DFT results

Task: estimate the r²SCAN result for the (11-21) facet of Hf2TiMo3C6 (hafnium titanium molybdenum carbide) (P6_3/mcm).
Answer: surface energy γ 2.95 J m⁻²

Q: What does LDA give for a neutral Pd vacancy in Ta-Pd compound TaPd3 (P6_3/mmc) (palladium chemical potential at its upper limit)?
A: The energy of formation is 2.50 eV.

Q: What does r²SCAN give for a (10-3)-oriented Ga16Al15Si2As31 surface (Cm)?
A: The surface energy γ is 0.80 J m⁻².

Q: What does r²SCAN give for TaSbO5 (P2_1/c)?
A: The elastic shear modulus is 84 GPa and the Young's modulus E is 211 GPa.

Task: estimate the r²SCAN result for the Y-Zr-In-Sn compound Y3Zr2InSn2 (Cmcm).
Answer: maximum local magnetic moment 0.66 μB, saturation magnetisation μ_0M_s 0.00 T, absolute value of the spin polarization at EF 0.00 % and ferromagnetic stabilization energy relative to the lowest competing magnetic order -24 meV per magnetic atom

Task: estimate the r2SCAN+U result for ZnMn12Al7Si11O44(AsO4) (P1).
Answer: theoretical smallest direct gap 2.27 eV

Task: estimate the r2SCAN+rVV10 result for Pb21CoV7O32(PO4)6 (R3).
Answer: mean atomic volume 14.2 A^3/atom

Q: What does HSE give for Cd2OSe (I-42d)?
A: The theoretical smallest direct gap is 0.84 eV, the theoretical SOC-corrected band gap is 0.81 eV, the density ρ is 6.14 g cm⁻³ and the energy relative to competing phases is 63 meV/atom.

Q: What does HSE give for Mg2Hf5O12 (P-1)?
A: The mean atomic volume is 11.6 A^3/atom.

Task: estimate the r2SCAN+rVV10 result for the (130) facet of KSc3O5 (potassium scandium oxide) (Cmcm).
Answer: E_vac − E_VBM 4.86 eV

Task: estimate the a fit to the RPA's screening (on r2SCAN's bands) result for ZnIn4Al2SiP8 (P2).
Answer: screening wave vector 1.22 Å⁻¹

Task: estimate the a learned potential, on a structure that the potential relaxed and DFT didn't result for Ta9Si2As4 (I-42m).
Answer: volume of the MLFF-optimized structure without DFT optimization 16.43 A^3/atom, formation energy from a machine-learning potential on its own relaxed structure without DFT relaxation -0.522 eV per atom and ML-potential decomposition energy (negative if stable, structure relaxed by the potential and not by DFT) 102 meV/atom

Q: What does r2SCAN+U, scaled to measurement give for SrSO4 (I4_1/amd) (remark: relaxed in a mixed state, so perhaps too high)?
A: The Mn²⁺ emission energy (r2SCAN+U) is 2.27 eV.

Task: estimate the r2SCAN+U result for Ba2NiIrO6 (P-6m2).
Answer: mean atomic volume 13.3 A^3/atom

Task: estimate the HSE result for CuZnAl2GeSi2BN8 (P2).
Answer: E_f -0.84 eV per atom

Task: estimate the r²SCAN result for ThSiSeS3 (C2).
Answer: net magnetic moment μ 0.00 μB per atom